Simulation summary

Q: What does r²SCAN+rVV10//rev-vdW-DF2 give for the reaction CH3N(C)CH2CO* → CH3N(C)CH2* + CO* on Ni(111) (remark: not checked against measurements)?
A: The reaction energy with each species adsorbed separately is -0.27 eV.

Q: What does ωB97M-V//PBE0-D3(BJ) give for the gas-phase reaction InH2(NCO) → InH + HNCO (remark: not checked against measurements)?
A: The ΔH‡_298K for a single step is 207.7 kJ/mol, the one-step Gibbs energy of the transition state relative to the reactants at 298 K and 1 bar is 206 kJ/mol, the one-step Gibbs energy of the transition state relative to the reactants at 500 K and 1 bar is 205 kJ/mol and the one-step Gibbs energy of the transition state relative to the reactants at 700 K and 1 bar is 204 kJ/mol.

Task: estimate the rev-vdW-DF2 result for chlorine replacing one host atom in the outermost plane of the molybdenum (111) surface (off-site relaxation of Cl) (remark: run without spin, though it may be magnetic; metastable, as the impurity lies lower away from the site).
Answer: height h of Cl above the top atoms of the bare surface 0.77 angstrom, off-site displacement of Cl 1.64 angstrom, shortest Cl–Mo distance 2.58 angstrom, q_Bader(Cl) -0.64 e and maximum host-atom displacement 0.09 angstrom

Task: estimate the r²SCAN+rVV10 result for 1,3-dimethylimidazol-2-ylidene adsorbed on β-Si3N4(0001) with 6.0 F and 6.0 NH per nm² (coverage 0.67 per nm², intact).
Answer: deformation energy of the substrate 0.08 eV, adsorbate strain energy (distortion/interaction analysis) 0.03 eV, adsorbate-surface interaction energy E_int at the adsorbed geometry -0.73 eV and dispersion component of the adsorption energy from the nonlocal correlation functional -0.32 eV